Computed values

Pt2CoS4 (space group Imma, #74) by r2SCAN => mean atoms-in-molecules (AIM) charge on Co 0.77 e, mean atoms-in-molecules (AIM) charge on Pt 0.33 e, mean atoms-in-molecules (AIM) charge on S -0.36 e
K2S2O7 (space group C2/c, #15) by r2SCAN => mean atoms-in-molecules (AIM) charge on K 0.91 e, mean atoms-in-molecules (AIM) charge on S 3.98 e, mean atoms-in-molecules (AIM) charge on O -1.40 e
ScPb4Sb3O13 (space group R3m, #160) by r2SCAN => mean atoms-in-molecules (AIM) charge on Pb 1.39 e, mean atoms-in-molecules (AIM) charge on Sc 2.15 e, mean atoms-in-molecules (AIM) charge on Sb 3.10 e, mean atoms-in-molecules (AIM) charge on O -1.31 e
Ag4Cu3 (space group I4/mmm, #139) by r2SCAN => mean atoms-in-molecules (AIM) charge on Cu 0.04 e, mean atoms-in-molecules (AIM) charge on Ag -0.03 e
RbFr2AsF6 (space group Fm-3m, #225) by r2SCAN => mean atoms-in-molecules (AIM) charge on Fr 0.94 e, mean atoms-in-molecules (AIM) charge on Rb 0.90 e, mean atoms-in-molecules (AIM) charge on As 2.01 e, mean atoms-in-molecules (AIM) charge on F -0.80 e
MnYBa2Te5 (space group Cmc21, #36) by r2SCAN+rVV10 => mean atoms-in-molecules (AIM) charge on Ba 1.40 e, mean atoms-in-molecules (AIM) charge on Y 1.85 e, mean atoms-in-molecules (AIM) charge on Mn 0.88 e, mean atoms-in-molecules (AIM) charge on Te -1.11 e
Ti2N2F (space group I4/mmm, #139) by r2SCAN => mean atoms-in-molecules (AIM) charge on Ti 2.03 e, mean atoms-in-molecules (AIM) charge on N -1.66 e, mean atoms-in-molecules (AIM) charge on F -0.75 e
CrF5 (space group C2/c, #15) by r2SCAN+U+rVV10 => mean atoms-in-molecules (AIM) charge on Cr 2.47 e, mean atoms-in-molecules (AIM) charge on F -0.49 e
Al4AuPtCa2 (space group Amm2, #38) by r2SCAN => mean atoms-in-molecules (AIM) charge on Ca 1.37 e, mean atoms-in-molecules (AIM) charge on Pt -3.86 e, mean atoms-in-molecules (AIM) charge on Au -3.31 e, mean atoms-in-molecules (AIM) charge on Al 1.11 e
Bi8Pt5I3 (space group C2/m, #12) by r2SCAN+rVV10 => mean atoms-in-molecules (AIM) charge on Pt -0.79 e, mean atoms-in-molecules (AIM) charge on Bi 0.70 e, mean atoms-in-molecules (AIM) charge on I -0.54 e
SbAs2 (space group C2/m, #12) by r2SCAN+rVV10 => mean atoms-in-molecules (AIM) charge on Sb 0.16 e, mean atoms-in-molecules (AIM) charge on As -0.08 e
OsP3O9 (space group P-1) by r2SCAN => mean atoms-in-molecules (AIM) charge on Os 1.79 e, mean atoms-in-molecules (AIM) charge on P 3.88 e, mean atoms-in-molecules (AIM) charge on O -1.49 e
InAuO2 (space group P63/mmc, #194) by r2SCAN => mean atoms-in-molecules (AIM) charge on Au 0.41 e, mean atoms-in-molecules (AIM) charge on In 1.97 e, mean atoms-in-molecules (AIM) charge on O -1.19 e
Ca3AsP2 (space group P-62m, #189) by r2SCAN+rVV10 => mean atoms-in-molecules (AIM) charge on Ca 1.42 e, mean atoms-in-molecules (AIM) charge on As -1.40 e, mean atoms-in-molecules (AIM) charge on P -1.43 e
La2PSe (space group R-3m, #166) by r2SCAN+rVV10 => mean atoms-in-molecules (AIM) charge on La 1.64 e, mean atoms-in-molecules (AIM) charge on P -1.85 e, mean atoms-in-molecules (AIM) charge on Se -1.42 e
V3AlB4 (space group Pmmm) by r2SCAN => mean atoms-in-molecules (AIM) charge on V 1.03 e, mean atoms-in-molecules (AIM) charge on Al 1.02 e, mean atoms-in-molecules (AIM) charge on B -1.03 e
RhBa (space group R-3m, #166) by r2SCAN+rVV10 => mean atoms-in-molecules (AIM) charge on Ba 0.86 e, mean atoms-in-molecules (AIM) charge on Rh -0.86 e
HfSr4P4 (space group P-43n, #218) by r2SCAN+rVV10 => mean atoms-in-molecules (AIM) charge on Sr 1.44 e, mean atoms-in-molecules (AIM) charge on Hf 1.64 e, mean atoms-in-molecules (AIM) charge on P -1.85 e
InZn2Pd5 (space group I4/mmm, #139) by r2SCAN => mean atoms-in-molecules (AIM) charge on Pd -0.36 e, mean atoms-in-molecules (AIM) charge on Zn 0.49 e, mean atoms-in-molecules (AIM) charge on In 0.81 e
Cr3Al2CuSe8 (space group R3m, #160) by r2SCAN => mean atoms-in-molecules (AIM) charge on Cu 0.47 e, mean atoms-in-molecules (AIM) charge on Al 2.22 e, mean atoms-in-molecules (AIM) charge on Cr 1.27 e, mean atoms-in-molecules (AIM) charge on Se -1.09 e
IrCoAs6 (space group C2/m, #12) by r2SCAN => mean atoms-in-molecules (AIM) charge on Co 0.17 e, mean atoms-in-molecules (AIM) charge on Ir -0.28 e, mean atoms-in-molecules (AIM) charge on As 0.02 e
Pt3Cs2O8 (space group C2/m, #12) by r2SCAN => mean atoms-in-molecules (AIM) charge on Cs 0.90 e, mean atoms-in-molecules (AIM) charge on Pt 1.72 e, mean atoms-in-molecules (AIM) charge on O -0.87 e
GaTaPt2 (space group P63/mmc, #194) by r2SCAN => mean atoms-in-molecules (AIM) charge on Pt -1.20 e, mean atoms-in-molecules (AIM) charge on Ta 1.71 e, mean atoms-in-molecules (AIM) charge on Ga 0.69 e
CuCo2Hf3 (space group Cmmm, #65) by r2SCAN => mean atoms-in-molecules (AIM) charge on Hf 1.35 e, mean atoms-in-molecules (AIM) charge on Co -1.40 e, mean atoms-in-molecules (AIM) charge on Cu -1.25 e